Crystal & Space group & System & Method & Remark & Surface energy γ [J/m^2] \\
\hline
CaIr2GaSi & P4/nmm & (100) surface, 6.2 Å film & GGA-PBEsol & - & 1.66 \\
ordered Ta$_{3}$W$_{0.5}$Mo$_{0.5}$(100) surface & No. 139 & 6.9 Å film & SevenNet-l3i5 (machine-learned potential) & - & 2.03 \\
ZnInNO & Pca21 & (100) surface, 5.9 Å film & r²SCAN & - & 1.11 \\
Ac$_{2}$MgO$_{4}$(100) surface & No. 139 & 3.9 Å film & HSE & - & 0.85 \\
TiWO5 & Cm & (010) surface, 7.6 Å film & HSE & - & 0.55 \\
ScHfSn & P4/nmm & (100) surface, 6.3 Å film & rev-vdW-DF2 & doubtful: it includes the strain energy of another functional's geometry & 1.70 \\
LaPd2SbP & P4/nmm & (100) surface, 6.7 Å film & HSE & doubtful: it includes the strain energy of another functional's geometry & 0.96 \\
Zr2InAl & I4/mmm & (100) surface, 8.6 Å film & GGA-PBEsol & - & 1.52 \\
Ni$_{2}$PdGe$_{2}$(010) surface & No. 6 & 12.9 Å film & r²SCAN & - & 1.46 \\
CaAuBi2 & I4/mmm & (100) surface, 7.0 Å film & PET-OMAD-S (machine-learned potential) & - & 0.56 \\
CaPSe3 & P21/c & (110) surface, 9.0 Å film & r²SCAN & doubtful: it includes the strain energy of another functional's geometry & 0.52 \\
disodium cyanamide(100) surface & No. 12 & 9.5 Å film & r2SCAN+D3(BJ) & - & 0.84 \\
Ir$_{5}$Mo(010) surface & No. 12 & 3.8 Å film & HSE & doubtful: it includes the strain energy of another functional's geometry & 3.39 \\
AuNiPt$_{4}$(101) surface & No. 123 & 10.7 Å film & EAM (force field) & - & 2.26 \\
RuCu5 & C2/m & (100) surface, 15.4 Å film & GGA-PBEsol & - & 1.92 \\
Mg8Bi & I4/mmm & (110) surface, 13.7 Å film & PET-OMat-S (machine-learned potential) & - & 0.67 \\
Ni$_{2}$PdCo(110) surface & No. 123 & 7.3 Å film & vdW-DF2 & doubtful: it includes the strain energy of another functional's geometry & 1.38 \\
La4In3 & R-3 & (11-20) surface, 14.6 Å film & HSEsol & doubtful: it includes the strain energy of another functional's geometry & 0.84 \\
AgCu5 & Amm2 & (010) surface, 7.9 Å film & r2SCAN+D3(BJ) & doubtful: it includes the strain energy of another functional's geometry & 1.98 \\
Fe$_{2}$ThSi$_{2}$(100) surface & No. 139 & 4.0 Å film & MACE-MPA-0 (machine-learned potential) & - & 1.83 \\
OsCrKO$_{6}$(11-20) surface & No. 149 & 7.6 Å film & GGA-PBEsol & not the ground state & -0.06 \\
Zn2Al3 & P-3m1 & (10-10) surface, 9.7 Å film & GGA-PBEsol & - & 1.03 \\
Au$_{2}$Pt$_{7}$(0001) surface & No. 162 & 13.7 Å film & TM & doubtful: it includes the strain energy of another functional's geometry & 2.01 \\
K2TiBr4I2 & C2/m & (001) surface, 12.5 Å film & HSE & - & 0.04 \\
Cu$_{8}$Co(110) surface & No. 139 & 10.6 Å film & r²SCAN & - & 1.77 \\
InPdBa(010) surface & No. 12 & 9.5 Å film & GGA-PBEsol & - & 0.84 \\
NbTaO$_{5}$(010) surface & No. 11 & 9.6 Å film & vdW-DF-cx & doubtful: it includes the strain energy of another functional's geometry & 0.94 \\
RuTaZr(100) surface & No. 107 & 11.1 Å film & r²SCAN & - & 2.73 \\
LuKO$_{2}$(11-20) surface & No. 194 & 5.0 Å film & MACE-MPA-0 (machine-learned potential) & - & 1.15 \\
Mn$_{2}$BaPAs(100) surface & No. 107 & 5.7 Å film & MACE-MPA-0 (machine-learned potential) & - & 1.11 \\
Al6P5Sb & C2 & (100) surface, 5.9 Å film & PBEsol+D3(BJ) & doubtful: it includes the strain energy of another functional's geometry & 1.25 \\
CuCo$_{2}$Ru(100) surface & No. 119 & 7.0 Å film & HSE & doubtful: it includes the strain energy of another functional's geometry & 2.00 \\